Q: What does r2SCAN give for tetragonal magnesium manganite?
A: The modulus of rigidity is 59 GPa and the modulus of elasticity is 156 GPa.

Task: estimate the LDA result for NiRhIr2Pt2 in No. 10.
Answer: mean atomic volume 13.5 Å^3/atom

Task: estimate the r2SCAN result for KGeTaO5 in No. 52.
Answer: formation energy from the elements -2.51 eV per atom

Task: estimate the r2SCAN+rVV10 result for GeSb2Br2 in No. 164.
Answer: volumetric mass density 4.90 g/cc, energy relative to competing phases 69 meV atom⁻¹ and cohesive energy 2.82 eV per atom

Q: What does r2SCAN give for HfCoP in No. 62?
A: The formation energy from the elements is -1.10 eV per atom.

Task: estimate the DD-r2SCANH with spin-orbit coupling result for cesium silver indium chloride double perovskite.
Answer: calculated bandgap 3.79 eV

Q: What does r2SCAN+rVV10 give for the (-212) face of Pb7SnTe8 in No. 2?
A: The E_surf is 0.32 J m⁻².

Q: What does r2SCAN give for the (10-11) face of Hf2Au in No. 194?
A: The vacuum work function is 4.01 eV.